First-principles data

Within DFT (PBEsol), GaCu4AsO8 [I-4m2] is found to have a theoretical band gap of 0.00 eV.
Ga2BAs3 [Imm2] (under biaxial strain of -3% in the (010) plane) was studied in MACE-MPA-0 (machine-learned potential), where its energy relative to the unstrained cell equals 15.97 meV/atom and its mean in-plane stress, positive in tension equals -4.286 GPa.
ZnCl2 (zinc chloride) [I-42d] was studied in MACE-MPA-0 (machine-learned potential), where its shear modulus (Hill average) equals 4.68 GPa, its Young's modulus (Hill average) equals 11.61 GPa, its elastic constant C11 equals 13.00 GPa, its elastic constant C12 equals 0.86 GPa, its elastic constant C13 equals 7.32 GPa and its elastic constant C33 equals 14.79 GPa.
HfTi3O8 [Cmmm] (+1.5% biaxial strain in the (010) plane) was studied in GFN1-xTB (tight binding) (remark: doubtful), where its mean electron effective mass equals 1.46 m_e.
AgRbO [I4/mmm] (under biaxial strain of -1% in the (100) plane) was studied in WC, where its energy relative to the unstrained cell equals 0.801 meV/atom and its mean in-plane stress, positive in tension equals -0.538 GPa.
ordered Ta0.5Nb0.5P [Imm2] was studied in PET-OMat-S (machine-learned potential), where its bulk modulus equals 196 GPa.
1T-platinum disulfide was studied in r2SCAN+rVV10, where its shear modulus (Hill average) equals 35.15 GPa, its Young's modulus (Hill average) equals 85.45 GPa, its elastic constant C11 equals 211.7 GPa, its elastic constant C12 equals 64.28 GPa and its elastic constant C13 equals 27.24 GPa.
Within DFT (PBE), ZnIr2B2 [I4/mmm] (under biaxial strain of -3.6% in the (001) plane) is found to have a strain normal to the (001) plane of 5.111 %.
ordered In0.5Al0.5As0.5Sb0.5 [P3m1] (uniaxial [11-20] strain of -0.5%) was studied in PET-OMat-S+D3(BJ) (machine-learned potential), where its lowest optical phonon at the zone centre (negative if imaginary) equals 34.25 cm⁻¹.
A nanosheet of CrCl3 (chromium(III) chloride) was studied in DFT (PBEsol), where its ionization energy equals 6.47 eV.
TaHf2YO8 [I-4] was studied in SCAN (remark: doubtful: it includes the strain energy of another functional's geometry), where its formation energy equals -3.70 eV/atom.
Within DFT (PBE), Al2LuLaO6 [Pmma] (Pmma configuration, 33% heteroatomic pairs) is found to have a density of 7.217 g/cm³, a mean distance to the nearest neighbour of 1.985 Å, a lattice constant a of 5.301 Å, a lattice constant b of 7.578 Å and a lattice constant c of 5.313 Å.
Ru3CoTiSi10 [R3m] was studied in PET-OMat-S (machine-learned potential), where its elastic constant C44 equals 86.96 GPa, its Poisson's ratio (Hill average) equals 0.354, its longitudinal speed of sound in a polycrystal equals 6.444 km/s, its transverse speed of sound in a polycrystal equals 3.060 km/s and its elastic Debye temperature equals 415.4 K.
SrTiO3 [R3m] (+1.5% biaxial strain in the (11-20) plane) was studied in DFT-LDA (remark: doubtful: the cells may differ in a second way, such as a distortion that only some of them made, so their differences needn't come from the stated change), where its energy relative to the unstrained cell equals 5.135 meV/atom.
Within DFT (PBE), Fe2PbO4 [Cc] is found to have a shortest distance from O to its first shell of neighbours of 1.843 Å and a longest distance from O to its first shell of neighbours of 1.882 Å.
Within DFT-LDA, Ni4PdMn3 [Cmmm] (remark: doubtful) is found to have a density of states within about 0.2 eV of the Fermi level of 0.873 states/eV per atom and a spin polarisation near the Fermi level of 27.96 %.